Relaxed structures from a DFT study of Mn on Ga's site at the threading edge (a-type) dislocation in GaN (P63mc)

They can include metastable forms and reference structures, such as a clean host or a free molecule. Learned potentials proposed many of the starting structures, and made any amorphous part.

The defect in the dipole's cell (Ga339MnN340, net moment 4 μB), relaxed in r2SCAN:
680
Lattice="27.1075 0 -0.0001 1.6682 27.6389 -0.0003 0 0 10.3674" pbc="T T T"
Ga 19.48 0.196 0.002
Ga 22.84 0.234 0.001
Ga 16.119 0.285 0.001
Ga 26.239 0.382 0.001
Ga 12.718 0.48 0.001
Ga 2.541 0.554 0.001
Ga 5.943 0.694 0
Ga 9.315 0.666 0
Ga 7.634 3.457 -0.001
Ga 1.457 17.23 -0.001
Ga 4.515 17.377 -0.001
Ga 23.865 19.734 0.011
Ga 26.872 19.945 0.002
Ga 2.872 20.088 0
Ga 12.349 20.103 -0.001
Ga 6.03 20.17 -0.001
Ga 9.198 20.175 -0.001
Ga 21.134 22.331 0.045
Ga 24.717 22.537 0.008
Ga 17.57 22.565 0.006
Ga 28.111 22.724 0.001
Ga 14.196 22.763 -0.001
Ga 4.327 22.853 0
Ga 7.615 22.908 -0.001
Ga 10.895 22.878 -0.001
Ga 19.437 25.135 0.007
Ga 22.846 25.113 0.008
Ga 16.011 25.343 0.003
Ga 26.279 25.286 0.005
Ga 2.575 25.459 0.002
Ga 12.624 25.531 0
Ga 5.946 25.588 0
Ga 9.283 25.617 0
Ga 21.191 19.172 0.143
N 18.022 8.422 1.945
N 21.157 8.375 1.944
N 24.297 8.426 1.945
N 14.927 8.562 1.945
N 27.403 8.572 1.944
N 3.317 8.801 1.935
N 11.911 8.778 1.937
N 6.133 9.199 1.886
N 9.093 9.177 1.889
N 19.623 11.167 1.935
N 22.692 11.166 1.934
N 16.583 11.304 1.937
N 25.739 11.301 1.937
N 1.623 11.539 1.937
N 13.595 11.531 1.937
N 4.558 11.834 1.921
N 10.665 11.82 1.923
N 7.616 11.946 1.917
N 21.155 13.906 1.92
N 18.142 14.028 1.926
N 24.177 14.013 1.925
N 15.175 14.289 1.936
N 27.145 14.284 1.937
N 3.017 14.528 1.934
N 12.2 14.525 1.934
N 6.069 14.663 1.932
N 9.157 14.662 1.932
N 19.674 16.708 1.899
N 22.643 16.678 1.91
N 16.754 17.041 1.934
N 25.562 17.024 1.934
N 1.452 17.248 1.94
N 13.761 17.257 1.938
N 4.511 17.388 1.94
N 7.612 17.436 1.94
N 10.71 17.392 1.94
N 21.172 19.479 1.937
N 18.427 19.777 1.92
N 23.905 19.765 1.939
N 15.429 19.976 1.938
N 26.892 19.954 1.942
N 2.881 20.09 1.945
N 12.339 20.107 1.944
N 6.031 20.167 1.947
N 9.195 20.174 1.947
N 19.481 0.171 1.968
N 22.836 0.204 1.967
N 16.123 0.257 1.968
N 26.236 0.346 1.965
N 12.722 0.449 1.968
N 2.538 0.519 1.965
N 9.317 0.644 1.971
N 5.943 0.67 1.971
N 17.838 2.916 1.962
N 21.153 2.888 1.961
N 24.484 2.947 1.961
N 14.497 3.033 1.964
N 0.752 3.085 1.962
N 11.096 3.234 1.969
N 4.17 3.273 1.968
N 7.635 3.446 1.982
N 19.526 5.622 1.955
N 22.787 5.629 1.955
N 16.262 5.695 1.957
N 26.069 5.715 1.957
N 12.961 5.848 1.962
N 2.288 5.878 1.961
N 9.559 6.122 1.974
N 5.704 6.153 1.972
N 21.131 22.318 2.001
N 17.567 22.539 1.969
N 24.722 22.509 1.97
N 14.191 22.746 1.959
N 28.116 22.7 1.96
N 4.329 22.834 1.957
N 7.615 22.892 1.957
N 10.892 22.864 1.957
N 19.44 25.111 1.977
N 22.843 25.086 1.978
N 16.015 25.313 1.968
N 26.277 25.251 1.968
N 2.574 25.427 1.963
N 12.626 25.507 1.965
N 5.944 25.564 1.963
N 9.282 25.596 1.964
Ga 22.626 18.484 2.546
Ga 19.489 2.022 2.592
Ga 16.147 2.107 2.592
Ga 22.827 2.052 2.592
Ga 26.2 2.183 2.593
Ga 12.76 2.295 2.594
Ga 2.497 2.359 2.595
Ga 5.927 2.531 2.598
Ga 9.335 2.506 2.598
Ga 21.157 4.73 2.59
Ga 17.877 4.759 2.59
Ga 24.446 4.787 2.59
Ga 0.663 4.919 2.59
Ga 14.576 4.875 2.59
Ga 4.057 5.112 2.595
Ga 11.202 5.076 2.596
Ga 7.644 5.313 2.634
Ga 16.427 7.534 2.591
Ga 19.575 7.461 2.59
Ga 22.742 7.468 2.59
Ga 25.899 7.551 2.591
Ga 1.901 7.7 2.592
Ga 13.329 7.676 2.592
Ga 4.91 7.914 2.591
Ga 10.317 7.89 2.593
Ga 21.157 10.208 2.588
Ga 18.065 10.256 2.589
Ga 24.253 10.26 2.589
Ga 15.018 10.403 2.589
Ga 27.309 10.411 2.59
Ga 3.194 10.642 2.586
Ga 12.028 10.623 2.586
Ga 6.111 10.988 2.585
Ga 9.112 10.972 2.586
Ga 19.619 12.988 2.583
Ga 22.693 12.987 2.584
Ga 16.587 13.137 2.585
Ga 25.734 13.132 2.586
Ga 1.604 13.383 2.586
Ga 13.613 13.377 2.585
Ga 4.577 13.645 2.588
Ga 10.644 13.634 2.588
Ga 7.613 13.745 2.588
Ga 21.151 15.709 2.571
Ga 18.127 15.847 2.577
Ga 24.192 15.828 2.58
Ga 15.188 16.134 2.584
Ga 27.131 16.127 2.586
Ga 3.019 16.355 2.589
Ga 12.199 16.354 2.588
Ga 6.073 16.482 2.589
Ga 9.151 16.481 2.589
Ga 19.709 18.511 2.551
Ga 16.86 18.887 2.585
Ga 25.466 18.865 2.592
Ga 1.372 19.082 2.591
Ga 13.845 19.093 2.588
Ga 4.475 19.217 2.59
Ga 10.749 19.222 2.589
Ga 7.614 19.264 2.589
Ga 19.221 21.493 2.573
Ga 23.065 21.464 2.576
Ga 15.806 21.782 2.58
Ga 26.491 21.753 2.582
Ga 2.707 21.913 2.586
Ga 12.505 21.934 2.585
Ga 5.986 21.998 2.588
Ga 9.243 22.005 2.588
Ga 21.138 24.184 2.594
Ga 24.604 24.337 2.591
Ga 17.678 24.374 2.589
Ga 28.023 24.527 2.591
Ga 14.275 24.58 2.589
Ga 4.288 24.667 2.59
Ga 7.618 24.729 2.59
Ga 10.933 24.701 2.59
Ga 22.83 26.948 2.593
Ga 19.457 26.973 2.593
Ga 26.234 27.089 2.593
Ga 16.053 27.158 2.592
Ga 2.537 27.261 2.593
Ga 5.934 27.408 2.592
Ga 9.291 27.445 2.593
Ga 12.652 27.354 2.592
Ga 7.606 8.46 2.717
N 21.158 4.745 4.548
N 17.88 4.774 4.549
N 24.444 4.805 4.547
N 0.657 4.942 4.549
N 16.434 7.529 4.536
N 19.577 7.462 4.537
N 22.74 7.469 4.537
N 25.891 7.55 4.535
N 1.881 7.689 4.53
N 13.347 7.663 4.532
N 4.873 7.887 4.52
N 10.351 7.863 4.523
N 7.604 8.163 4.509
N 18.058 10.243 4.53
N 21.157 10.199 4.529
N 24.258 10.249 4.53
N 15.009 10.383 4.53
N 27.317 10.393 4.53
N 3.203 10.622 4.526
N 12.018 10.601 4.528
N 6.125 10.945 4.503
N 9.096 10.927 4.505
N 19.609 12.97 4.519
N 22.699 12.971 4.52
N 16.568 13.114 4.524
N 25.751 13.11 4.524
N 1.62 13.361 4.529
N 13.596 13.353 4.529
N 4.591 13.622 4.521
N 10.628 13.61 4.522
N 7.612 13.724 4.517
N 21.145 15.682 4.494
N 18.104 15.817 4.509
N 24.214 15.798 4.508
N 15.177 16.111 4.528
N 27.141 16.106 4.53
N 3.028 16.339 4.531
N 12.188 16.335 4.53
N 6.076 16.47 4.529
N 9.146 16.468 4.529
N 19.671 18.448 4.464
N 22.667 18.421 4.454
N 25.454 18.845 4.534
N 16.871 18.865 4.53
N 1.365 19.07 4.54
N 13.85 19.079 4.537
N 4.473 19.212 4.539
N 10.751 19.215 4.538
N 7.614 19.261 4.538
N 12.51 21.942 4.549
N 5.985 22.009 4.548
N 9.245 22.015 4.548
N 19.489 2.043 4.556
N 16.145 2.131 4.557
N 22.829 2.076 4.555
N 26.2 2.215 4.554
N 12.757 2.325 4.56
N 2.498 2.392 4.558
N 9.332 2.529 4.568
N 5.929 2.555 4.568
N 14.581 4.891 4.551
N 4.052 5.137 4.559
N 11.206 5.1 4.56
N 7.64 5.325 4.593
N 19.215 21.517 4.561
N 23.06 21.497 4.56
N 15.812 21.792 4.553
N 26.483 21.766 4.556
N 2.703 21.925 4.55
N 21.137 24.191 4.577
N 17.677 24.405 4.561
N 24.603 24.371 4.561
N 14.274 24.605 4.556
N 28.022 24.558 4.555
N 4.289 24.692 4.554
N 7.619 24.75 4.553
N 10.933 24.721 4.554
N 19.455 26.994 4.564
N 22.83 26.97 4.563
N 26.236 27.124 4.557
N 16.049 27.189 4.559
N 2.539 27.296 4.556
N 5.937 27.436 4.559
N 12.648 27.381 4.56
N 9.291 27.468 4.56
Ga 19.48 0.195 5.185
Ga 22.839 0.233 5.185
Ga 16.119 0.284 5.185
Ga 26.238 0.381 5.185
Ga 12.718 0.48 5.184
Ga 2.541 0.554 5.184
Ga 5.943 0.694 5.184
Ga 9.315 0.666 5.184
Ga 17.838 2.937 5.182
Ga 21.154 2.909 5.182
Ga 24.486 2.973 5.181
Ga 0.752 3.116 5.181
Ga 14.496 3.058 5.181
Ga 4.17 3.308 5.181
Ga 11.094 3.265 5.181
Ga 7.634 3.457 5.183
Ga 19.528 5.631 5.179
Ga 22.786 5.64 5.179
Ga 16.266 5.703 5.177
Ga 26.065 5.727 5.176
Ga 2.281 5.891 5.172
Ga 12.967 5.857 5.173
Ga 9.556 6.145 5.17
Ga 5.706 6.182 5.169
Ga 18.023 8.414 5.18
Ga 21.157 8.372 5.179
Ga 24.296 8.421 5.179
Ga 14.931 8.546 5.181
Ga 27.399 8.559 5.18
Ga 3.307 8.78 5.178
Ga 11.918 8.755 5.18
Ga 6.162 9.143 5.157
Ga 9.06 9.119 5.159
Ga 19.618 11.152 5.179
Ga 22.696 11.153 5.179
Ga 16.572 11.284 5.179
Ga 25.748 11.284 5.18
Ga 1.633 11.517 5.177
Ga 13.584 11.507 5.177
Ga 4.577 11.806 5.174
Ga 10.644 11.79 5.174
Ga 7.615 11.921 5.172
Ga 21.154 13.886 5.175
Ga 18.126 14.002 5.176
Ga 24.19 13.991 5.18
Ga 15.159 14.264 5.176
Ga 27.16 14.262 5.177
Ga 3.033 14.507 5.18
Ga 12.183 14.502 5.179
Ga 6.075 14.648 5.179
Ga 9.149 14.646 5.179
Ga 22.651 16.632 5.171
Ga 19.661 16.658 5.174
Ga 16.746 17.017 5.174
Ga 25.565 17.001 5.178
Ga 1.456 17.23 5.183
Ga 13.755 17.237 5.181
Ga 4.514 17.377 5.183
Ga 7.612 17.428 5.182
Ga 10.705 17.38 5.182
Ga 21.179 19.183 5.215
Ga 18.47 19.749 5.179
Ga 23.855 19.737 5.171
Ga 26.867 19.944 5.187
Ga 15.45 19.964 5.183
Ga 2.871 20.089 5.185
Ga 12.347 20.103 5.184
Ga 6.029 20.17 5.184
Ga 9.197 20.175 5.183
Ga 21.133 22.319 5.226
Ga 24.715 22.535 5.191
Ga 17.57 22.562 5.182
Ga 28.11 22.723 5.184
Ga 14.195 22.763 5.181
Ga 4.326 22.852 5.183
Ga 7.615 22.908 5.183
Ga 10.894 22.878 5.182
Ga 19.438 25.133 5.19
Ga 22.844 25.11 5.191
Ga 16.012 25.343 5.186
Ga 26.278 25.285 5.188
Ga 2.575 25.459 5.185
Ga 12.624 25.531 5.184
Ga 5.946 25.588 5.184
Ga 9.282 25.617 5.184
N 21.247 19.451 7.015
N 26.237 0.347 7.148
N 2.538 0.519 7.149
N 17.838 2.916 7.146
N 21.153 2.888 7.145
N 24.484 2.947 7.145
N 14.497 3.032 7.148
N 0.752 3.085 7.146
N 19.526 5.621 7.139
N 22.787 5.628 7.138
N 16.261 5.694 7.141
N 26.069 5.715 7.14
N 12.96 5.848 7.146
N 2.288 5.878 7.144
N 18.021 8.419 7.128
N 21.157 8.374 7.128
N 24.297 8.426 7.128
N 14.927 8.562 7.128
N 27.403 8.573 7.127
N 3.316 8.802 7.119
N 11.911 8.779 7.121
N 6.132 9.199 7.07
N 9.093 9.177 7.073
N 19.619 11.16 7.118
N 22.692 11.162 7.118
N 16.583 11.304 7.121
N 25.738 11.302 7.121
N 1.622 11.54 7.12
N 13.595 11.531 7.121
N 4.558 11.835 7.105
N 10.665 11.82 7.106
N 7.616 11.946 7.101
N 21.146 13.888 7.103
N 18.141 14.029 7.11
N 24.174 14.012 7.112
N 15.175 14.291 7.12
N 27.142 14.287 7.12
N 3.015 14.53 7.118
N 12.2 14.526 7.118
N 6.068 14.664 7.116
N 9.156 14.662 7.116
N 22.606 16.648 7.071
N 19.676 16.707 7.091
N 16.758 17.042 7.115
N 25.543 17.027 7.119
N 1.442 17.248 7.124
N 13.764 17.258 7.122
N 4.507 17.388 7.124
N 7.611 17.436 7.124
N 10.711 17.392 7.124
N 18.492 19.767 7.115
N 23.865 19.819 7.105
N 15.455 19.972 7.125
N 26.862 19.952 7.127
N 2.869 20.088 7.13
N 12.348 20.106 7.129
N 6.028 20.167 7.131
N 9.197 20.173 7.131
N 17.568 22.537 7.149
N 14.192 22.744 7.143
N 28.114 22.699 7.143
N 4.327 22.833 7.141
N 7.614 22.891 7.14
N 10.893 22.862 7.141
N 2.574 25.426 7.146
N 12.627 25.506 7.148
N 5.944 25.563 7.147
N 9.283 25.595 7.148
N 19.48 0.171 7.152
N 22.836 0.204 7.151
N 16.123 0.256 7.152
N 12.723 0.448 7.151
N 9.317 0.643 7.155
N 5.943 0.67 7.154
N 11.096 3.234 7.152
N 4.17 3.273 7.151
N 7.635 3.446 7.165
N 9.559 6.122 7.157
N 5.704 6.153 7.156
N 21.13 22.312 7.189
N 24.723 22.524 7.154
N 19.44 25.109 7.161
N 22.842 25.087 7.161
N 16.015 25.312 7.151
N 26.28 25.255 7.151
Ga 19.784 18.504 7.744
Mn 22.638 18.514 7.723
Ga 19.489 2.022 7.776
Ga 16.147 2.107 7.776
Ga 22.827 2.052 7.776
Ga 26.2 2.184 7.776
Ga 12.759 2.295 7.778
Ga 2.497 2.359 7.778
Ga 5.928 2.531 7.781
Ga 9.335 2.505 7.782
Ga 21.157 4.73 7.774
Ga 17.877 4.759 7.774
Ga 24.446 4.787 7.774
Ga 0.663 4.92 7.774
Ga 14.576 4.874 7.774
Ga 4.057 5.112 7.778
Ga 11.202 5.076 7.779
Ga 7.644 5.313 7.818
Ga 16.426 7.533 7.775
Ga 19.575 7.46 7.774
Ga 22.742 7.467 7.774
Ga 25.899 7.551 7.774
Ga 1.901 7.7 7.775
Ga 13.328 7.676 7.776
Ga 4.91 7.914 7.775
Ga 10.317 7.89 7.777
Ga 21.157 10.206 7.772
Ga 18.062 10.253 7.773
Ga 24.254 10.26 7.773
Ga 15.017 10.403 7.773
Ga 27.308 10.412 7.773
Ga 3.193 10.643 7.77
Ga 12.028 10.624 7.77
Ga 6.111 10.988 7.769
Ga 9.112 10.972 7.77
Ga 19.612 12.979 7.768
Ga 22.691 12.983 7.766
Ga 16.586 13.138 7.769
Ga 25.732 13.134 7.771
Ga 1.601 13.385 7.769
Ga 13.613 13.378 7.769
Ga 4.575 13.646 7.772
Ga 10.644 13.635 7.772
Ga 7.612 13.746 7.771
Ga 21.146 15.69 7.758
Ga 18.127 15.849 7.762
Ga 24.163 15.834 7.762
Ga 15.191 16.137 7.768
Ga 27.118 16.13 7.771
Ga 3.013 16.357 7.773
Ga 12.2 16.355 7.772
Ga 6.07 16.483 7.773
Ga 9.151 16.482 7.773
Ga 16.893 18.884 7.766
Ga 25.43 18.867 7.776
Ga 1.356 19.082 7.774
Ga 13.859 19.093 7.771
Ga 4.469 19.217 7.773
Ga 10.754 19.222 7.772
Ga 7.614 19.264 7.773
Ga 19.211 21.513 7.767
Ga 23.059 21.499 7.773
Ga 15.806 21.782 7.766
Ga 26.486 21.759 7.768
Ga 2.705 21.913 7.771
Ga 12.506 21.933 7.77
Ga 5.985 21.997 7.772
Ga 9.244 22.005 7.772
Ga 21.137 24.186 7.777
Ga 24.607 24.348 7.776
Ga 17.677 24.375 7.773
Ga 28.023 24.527 7.774
Ga 14.275 24.579 7.773
Ga 4.288 24.666 7.774
Ga 7.618 24.729 7.774
Ga 10.933 24.7 7.774
Ga 22.829 26.949 7.777
Ga 19.457 26.973 7.776
Ga 26.236 27.092 7.777
Ga 16.053 27.158 7.776
Ga 2.537 27.261 7.777
Ga 5.934 27.407 7.776
Ga 9.292 27.444 7.776
Ga 12.652 27.353 7.776
Ga 7.606 8.46 7.9
N 19.489 2.043 9.74
N 16.145 2.131 9.74
N 22.829 2.077 9.738
N 26.201 2.216 9.738
N 12.757 2.325 9.743
N 2.498 2.393 9.742
N 21.158 4.745 9.731
N 17.88 4.774 9.732
N 24.444 4.806 9.731
N 0.657 4.942 9.733
N 14.581 4.892 9.735
N 4.052 5.137 9.742
N 11.206 5.1 9.744
N 16.434 7.529 9.72
N 19.577 7.462 9.721
N 22.74 7.47 9.721
N 25.891 7.55 9.719
N 1.881 7.689 9.714
N 13.347 7.663 9.716
N 4.873 7.887 9.704
N 10.351 7.863 9.707
N 7.604 8.163 9.693
N 18.058 10.244 9.714
N 21.157 10.199 9.713
N 24.259 10.249 9.714
N 15.01 10.383 9.714
N 27.317 10.393 9.714
N 3.203 10.622 9.71
N 12.018 10.602 9.711
N 6.126 10.945 9.687
N 9.096 10.927 9.689
N 19.609 12.971 9.704
N 22.7 12.97 9.703
N 16.57 13.116 9.708
N 25.752 13.11 9.708
N 1.62 13.361 9.712
N 13.597 13.354 9.712
N 4.592 13.622 9.705
N 10.628 13.61 9.705
N 7.612 13.724 9.701
N 21.154 15.683 9.687
N 18.108 15.822 9.693
N 24.212 15.8 9.693
N 15.18 16.112 9.712
N 27.141 16.107 9.713
N 3.028 16.339 9.714
N 12.189 16.335 9.714
N 6.077 16.47 9.713
N 9.147 16.468 9.713
N 22.667 18.433 9.7
N 19.708 18.47 9.655
N 25.457 18.848 9.712
N 16.878 18.863 9.707
N 1.367 19.07 9.721
N 13.853 19.078 9.719
N 4.474 19.211 9.722
N 10.752 19.215 9.721
N 7.615 19.261 9.722
N 19.214 21.526 9.75
N 15.813 21.792 9.738
N 26.484 21.768 9.74
N 2.703 21.926 9.734
N 12.51 21.942 9.733
N 5.985 22.009 9.732
N 9.246 22.015 9.731
N 17.676 24.406 9.744
N 24.605 24.375 9.746
N 14.274 24.605 9.739
N 28.023 24.558 9.739
N 4.289 24.692 9.737
N 7.619 24.75 9.737
N 10.933 24.721 9.738
N 19.455 26.996 9.747
N 22.83 26.972 9.747
N 26.237 27.125 9.741
N 16.049 27.189 9.743
N 2.539 27.296 9.74
N 5.937 27.436 9.742
N 12.648 27.381 9.744
N 9.291 27.468 9.743
N 9.332 2.529 9.752
N 5.929 2.555 9.752
N 7.64 5.325 9.777
N 23.067 21.502 9.757
N 21.138 24.198 9.758
Ga 6.162 9.143 10.341
Ga 9.06 9.119 10.343
Ga 19.666 16.667 10.348
Ga 17.838 2.937 10.366
Ga 21.154 2.909 10.366
Ga 24.486 2.973 10.365
Ga 0.752 3.116 10.365
Ga 14.496 3.058 10.365
Ga 4.17 3.308 10.365
Ga 11.094 3.265 10.365
Ga 19.528 5.632 10.363
Ga 22.786 5.64 10.362
Ga 16.266 5.703 10.361
Ga 26.065 5.727 10.36
Ga 2.281 5.891 10.355
Ga 12.967 5.857 10.357
Ga 9.556 6.146 10.353
Ga 5.706 6.182 10.353
Ga 18.023 8.415 10.364
Ga 21.157 8.372 10.363
Ga 24.296 8.421 10.363
Ga 14.931 8.547 10.364
Ga 27.399 8.56 10.364
Ga 3.308 8.78 10.362
Ga 11.918 8.755 10.363
Ga 19.618 11.153 10.363
Ga 22.696 11.153 10.362
Ga 16.573 11.286 10.363
Ga 25.749 11.284 10.363
Ga 1.633 11.517 10.361
Ga 13.584 11.507 10.361
Ga 4.577 11.806 10.357
Ga 10.644 11.79 10.358
Ga 7.615 11.921 10.356
Ga 21.155 13.886 10.359
Ga 18.128 14.006 10.36
Ga 24.19 13.992 10.36
Ga 15.159 14.265 10.36
Ga 27.16 14.262 10.361
Ga 3.033 14.507 10.363
Ga 12.184 14.502 10.362
Ga 6.076 14.648 10.362
Ga 9.149 14.646 10.362
Ga 22.658 16.644 10.358
Ga 16.748 17.018 10.359
Ga 25.566 17.003 10.36
Ga 13.756 17.237 10.365
Ga 7.612 17.428 10.366
Ga 10.706 17.38 10.366
Ga 18.473 19.751 10.358
Ga 15.454 19.961 10.365
